DFT results

With r2SCAN molecular dynamics, we obtain for the recoil ejection of C from the surface of adsorbate-free TiC(100) (single trajectory, topmost C bonded to 5 Ti atoms of the slab and given 9.722 eV of kinetic energy along the outward normal, 0.75 nm² supercell, T = 0 K) an atomic-sphere magnetic moment of the C at t = 4.38 fs of 0.00 μ_B, an atomic-sphere magnetic moment of the C at t = 9.17 fs of 0.00 μ_B, an atomic-sphere magnetic moment of the C at t = 13.88 fs of 0.77 μ_B, an atomic-sphere magnetic moment of the C at t = 20.71 fs of 1.00 μ_B, an atomic-sphere magnetic moment of the C at t = 28.97 fs of 1.05 μ_B and an atomic-sphere magnetic moment of the C at t = 37.34 fs of 1.06 μ_B.
With r2SCAN molecular dynamics, we obtain for the recoil ejection of C from the surface of adsorbate-free TaC(100) (single trajectory, topmost C bonded to 5 Ta atoms of the slab and given 9.255 eV of kinetic energy along the outward normal, 0.79 nm² supercell, T = 0 K) an atomic-sphere magnetic moment of the C at t = 4.48 fs of 0.00 μ_B, an atomic-sphere magnetic moment of the C at t = 9.33 fs of 0.00 μ_B, an atomic-sphere magnetic moment of the C at t = 13.99 fs of 0.00 μ_B, an atomic-sphere magnetic moment of the C at t = 20.88 fs of 0.80 μ_B, an atomic-sphere magnetic moment of the C at t = 29.58 fs of 1.00 μ_B and an atomic-sphere magnetic moment of the C at t = 38.38 fs of 1.05 μ_B.